Computed values

## SrLiP (P-6m2)
DFT (PBEsol) results
C44: 21.24 GPa
isotropic Poisson ratio (VRH): 0.217
vL (polycrystal): 5.251 km s⁻¹
S-wave velocity of the polycrystalline material: 3.156 km s⁻¹
Debye temperature from elastic wave velocities: 372.0 K

## hexagonal NaLaNiCuAs2 (P-6m2, no. 187), periodic 2/2 multilayer
r2SCAN meta-GGA results
atomic volume: 20.3 A^3/atom

## rhombohedral V4Cr (R-3m, no. 166)
SCAN results
near-Fermi-level density of states (DOS, window half-width ≈ 0.4 eV): 1.292 states/eV per atom

## hexagonal MnCrB4 (P6/mmm, no. 191), periodic 2/2 multilayer
PBEsol+DMFT results
largest long-lived d-shell local moment in the paramagnetic state: 1.526 Bohr magnetons
largest instantaneous d-shell magnetic moment: 2.300 Bohr magnetons